Simulation summary

compound  symmetry  case  method  remark  result
rhombohedral PbSnSr8O12  R-3, no. 148  uniaxially strained by +2% along [11-20]  SCAN+rVV10  -  median optical transition energy E_med 8.497 eV
orthorhombic HfO3  Cmcm, no. 63  -  MS0  -  median optical transition energy E_med 10.03 eV
orthorhombic InAgTe2  Pmc2_1, no. 26  -  GW (G0W0@HSE06)  -  median optical transition energy E_med 4.354 eV
tetragonal H4Pb2CuO4Cl2  P4mm, no. 99  -  GW (G0W0@r2SCAN)  -  median optical transition energy E_med 10.53 eV
Cd4Hf3SnO12  P-1  +3% uniaxial strain along [001]  DFT (r2SCAN)  -  median optical transition energy E_med 8.323 eV; strain energy per atom 8.326 meV per atom; uniaxial stress σ (positive in tension) 7.250 GPa
orthorhombic TlPS3  Immm, no. 71  -  rSCAN  -  median optical transition energy E_med 5.813 eV
monoclinic GaAgSO  C2, no. 5  -  DFT (r2SCAN)  doubtful: a label or description may not fit the structure that was computed  median optical transition energy E_med 6.274 eV
tetragonal NaF5  I4_1/amd, no. 141  -  G0W0+BSE  -  median optical transition energy E_med 1.836 eV